Crystal & System & Method & Remark & Result \\
\hline
amorphous HfO$_{2}$ surface with F at an areal density of 6.7 atoms/nm² & S atom (bonded to 2 H, and to Hf of the surface) of intact adsorbed H2S, surface coverage 0.84 nm⁻² & HSE06 ΔSCF on r2SCAN+rVV10 geometries & not checked against measurements; one small patch, and a learned potential made the glass; the surface is metastable, as it has a lower form & S 2p3/2 CLS relative to S coordinated to 2 H in an isolated H$_{2}$S molecule 0.29 eV \\
surface step SiH$_{3}$N(CH$_{3}$)$_{2}$* → N(CH$_{3}$)$_{2}$* + SiH$_{3}$* on NiSi(111), nickel/silicon-terminated, precovered by 0.6 iPr-dad per nm² & 1.54 nm² cell, iPr-dad: 1,4-diisopropyl-1,4-diazabutadiene & harmonic transition-state theory on rev-vdW-DF2 & this method missed its lab check on clean surfaces' barriers; may be too fast, as any rise to the separated fragments isn't counted & log10(reaction probability per collision from the gas) at 300 °C, site blocking by the layer ignored 0.0 \\
zinc-blende gallium monoarsenide & Fe$_\text{i}$, charge +1, spin 3/2, about C3v symmetry, nucleus: As with 4 Ga at 2.47 to 2.49 Å and 1 Fe at 2.88 Å, 2.88 Å from the atom with the most spin, mean of 3 alike & DD-PBE0 on HSE06 geometries & - & C$_{Q}$(⁷⁵As) 35.3 MHz; ∫(ρ↑ − ρ↓) dV over the atom's Voronoi cell -0.005 electrons \\
W on Ga's site with added H near the interface of amorphous Al2O3 on β-Ga2O3(-201) & 0.3 Å into β-Ga$_{2}$O$_{3}$ from interface 1 & HSE06 & one site in one model & total spin magnetisation in charge state +1 1 μB; highest Hirshfeld atomic spin density, on W, q = +1 0.76 μB \\
hydrogen interstitial (H_i) in the vicinity of the SiO$_{2}$–4H-SiC(11-20) interface & within amorphous SiO$_{2}$, 4.3 Å off interface 1, attached to 1 O in charge state q = +1, to 1 Si in charge state q = -1 & TASK & one site in one model; shallow levels aren't counted & equilibrium defect charge at E$_{F}$ − E$_{V}$ = 0, referenced to the 4H-SiC valence band 1 e; stable charge state at the CBM of 4H-SiC -1 e \\
gas-phase ligand exchange Ir(EtCp)(CO)2 + Al(CH3)3 → Ir(CH3)(CO)2 + Al(EtCp)(CH3)2 & - & transition-state theory with Eckart tunneling on ωB97M-V//ωB97X-D3(BJ) & not checked against measurements & log10 k at 100 °C (high-pressure limit, k in cm³ molecule⁻¹ s⁻¹) -32.8; log10 k at 200 °C (high-pressure limit, k in cm³ molecule⁻¹ s⁻¹) -28.6; log10 k at 300 °C (high-pressure limit, k in cm³ molecule⁻¹ s⁻¹) -26.3; log10 k at 400 °C (high-pressure limit, k in cm³ molecule⁻¹ s⁻¹) -24.7 \\
Ge dangling bond back-bonded to three O atoms near the GeO$_{2}$/Ge(110) interface & 2.0 Å deep in a-GeO$_{2}$, measured from interface 2 & HSE06 & one site in one model; this method missed its lab check & (0/-1) charge transition level above the Ge VBM 0.58 eV; thermodynamic transition level (0/-1), energy below the conduction band minimum of Ge 0.09 eV; (0/-1) charge transition level above the VBM of amorphous GeO$_{2}$ 3.95 eV; (0/-1) charge transition level below the CBM of amorphous GeO$_{2}$ 1.23 eV \\
O vacancy with added N near the amorphous HfO$_{2}$/amorphous InGa$_{3}$Zn$_{2}$O$_{8}$ interface & 0.1 Å deep in a-HfO$_{2}$, measured from interface 2 & HSE06 & one site in one model; the passivant doesn't stay bonded at the defect; the defect moves or rebonds away from this site; includes a wider rearrangement of the stack; its depth differs with its charge; this method missed its lab check & (+5/+4) charge transition level above the VBM of amorphous InGa$_{3}$Zn$_{2}$O$_{8}$ 1.29 eV \\